First-principles data

According to r²SCAN+rVV10, C10H6CoN6NaO8 (space group P-1) has a hole effective mass along a direction 8° from [1−11] of 7.0 m₀ and a hole effective mass along a direction 20° from [011] of 27 m₀.
At the r²SCAN+rVV10 level, Y2InS (space group R3m) shows an average Y Bader charge of 1.54 e, an average In Bader charge of -1.33 e and an average S Bader charge of -1.75 e.